Crystal; Symmetry; Case; Method; Remark; Result
orthorhombic Nd3SbSe2; Immm; (103) face; r²SCAN; -; electron work function 3.00 eV
Cs2Ga3(As3O10)(AsO4)2; C2/c; -; HSE; -; calculated band gap 4.83 eV
Sc2IrAg; Fm-3m; (110) surface, slab: large; RPBE; -; adsorption energy of atomic oxygen at the GGA-RPBE level -2.05 eV
orthorhombic Al2Fe3; Fdd2; -; r²SCAN; -; calculated band gap 0.00 eV
Sc3ZrO6; P21/m; (30-1) surface; r²SCAN+rVV10; -; surface energy per unit area 1.50 J/m^2
triclinic Ti8Gd7O26; P1; -; r²SCAN+U; the magnetic order is undecided; net magnetization 0.20 μB per atom
hexagonal GaTi2O; P6_3/mmc; (10-10) face; r²SCAN; -; surface energy per unit area 1.37 J/m^2
Heusler Co2FeGe; Fm-3m; (110) surface; the study of adsorption in BEEF-vdW (on RPBE's structures); -; "BEEF-vdW ensemble spread of the H* binding energy 0.07 eV; BEEF-vdW uncertainty in the adsorption energy of CH3 0.13 eV; BEEF-vdW error estimate for the adsorption energy of H relative to that of CH3 0.07 eV"